First-principles data

G0W0@r2SCAN (with r2SCAN's spin-orbit coupling added) gives rhombohedral KAu3SnSi2Te6 (R3, No. 146) a calculated G0W0+SOC direct band gap of 1.92 eV and a calculated difference between the direct and fundamental band gaps (G0W0+SOC) of 0.21 eV.

r2SCAN predicts that the (12-32) surface plane of trigonal Hf3MoAl2 (P-3m1, No. 164) has a surface energy σ of 2.33 J m⁻².

r2SCAN predicts that Sc2CuN (P4/nmm) has a r2SCAN resistivity of a square wire of width 8 nm at 300 K, including any spin-orbit correction of 37.2 μΩ·cm, an electron Drude lifetime τ_D at T = 300 K from r2SCAN, with spin–orbit correction if any of 13.1 fs, a phonon-limited resistivity at 77 K from the Ziman formula (r2SCAN, including any spin-orbit correction) of 5.89 μΩ·cm, a plasma frequency (r2SCAN, with any SOC correction) of 3.25 eV, a temperature coefficient of the phonon-limited resistivity at 300 K (r2SCAN, with any spin-orbit correction) of 0.375 % per K and a ratio of the largest to the smallest principal resistivity of 36.22.

r2SCAN predicts that orthorhombic MgNiAl2 (Cmcm, No. 63) has a magnetic moment per atom of 0.00 μB per atom.

r2SCAN gives cubic ZrOSe (P2_13, No. 198) a magnetic moment per atom of 0.00 μB per atom.

r2SCAN+rVV10 gives TaAs2 (C2/m) (remark: only rough, in a semimetal) a ratio of the second-largest to the largest principal plasma energy of 0.95.

HSE06 predicts that ε-molybdic anhydride has a calculated band gap of 3.04 eV. In the lab, MoO3 (α) shows a band gap of 3.0 eV (approximate, reported values vary from 2.7 to 3.2 eV).

HSE06 with independent particles, at long wavelengths predicts that LiBiS2 (Pnma) has a Δn(ω→0) (IPA on HSE06 bands) of 0.197 and a HSE06 independent-particle refractive index in the long-wavelength limit of 2.63.

r2SCAN+rVV10 gives trigonal ordered Sc0.125In0.875N (P3m1, No. 156) a calculated density of 6.51 g/cm³ and a cohesive energy of 4.19 eV/atom.

HSE06 gives Zn3(PO4)2 (P-1) a ΔE_f of -2.05 eV/atom. Experiment gives Zn3(PO4)2 (monoclinic) a formation enthalpy of -2.312 eV/atom.

r2SCAN+rVV10 gives trigonal InBi2 (P-3m1, No. 164) a degree of current spin polarization (negative when minority-spin dominated) of 0.00 %, a Fermi velocity (RMS average) of 13.14 10⁵ m/s, a minimum plasma energy ħω_p over all directions of 7.84 eV, a ρλ figure of merit of 9.9 10⁻¹⁶ Ω m², a best-axis ρλ product of 8.4 10⁻¹⁶ Ω m² and a ρ × λ (worst-case axis) of 10.9 10⁻¹⁶ Ω m².

LDA gives Li2Zr3N4 (R-3m) a dimensionless spin-fluctuation-mediated repulsion μₛ of 0.05.